DFT results

* cubic ZnBe31O32 (P-43m): HSE06 hybrid DFT calculated band-gap energy 8.50 eV
* cubic BeCo2O4 (Fd-3m): r2SCAN meta-GGA calculated band-gap energy 1.78 eV
* Rb5SnP3 (P21/c): HSE06 hybrid DFT calculated band-gap energy 1.54 eV
* monoclinic Al2TiSn3Ta2O16 (P2): HSE06 hybrid DFT calculated band-gap energy 4.07 eV
* tetragonal TcF4 (I4/mmm): optB86b-vdW calculated band-gap energy 0.37 eV
* rhombohedral CaHf2O2N2 (R-3m): HSE06 hybrid DFT calculated band-gap energy 3.75 eV
* Cu2ZnSnSeS3 (P1): HSE06 hybrid DFT calculated band-gap energy 1.29 eV
* monoclinic TbGaF4 (Cm): DD-r2SCANH (remark: 4f levels left out) calculated band-gap energy 5.08 eV
* orthorhombic RhSiSe (Pbca): DD-r2SCANH with spin-orbit coupling calculated band-gap energy 1.01 eV
* rhombohedral CaMgSe2 (R-3m): G0W0 with spin-orbit coupling calculated band-gap energy 4.26 eV
* GaBO3 (P21): DD-RSH-CAM with spin-orbit coupling calculated band-gap energy 8.31 eV
* tetragonal NiPtS2 (P4_2/m): r2SCAN meta-GGA (remark: without spin-orbit coupling) calculated band-gap energy 0.06 eV
* Mg2ZnF6 (P42/mnm): HSE06 hybrid DFT calculated band-gap energy 8.03 eV
* BaAcH4 (P4/mmm): r2SCAN meta-GGA calculated band-gap energy 0.00 eV
* monoclinic TeSe2 (C2): HSE06 hybrid DFT calculated band-gap energy 1.17 eV
* tetragonal Mg3As2 (I4_1/acd): HSE06 hybrid DFT calculated band-gap energy 1.93 eV [experiment: Mg3As2 (cubic, Ia-3): band gap = 2.6 eV]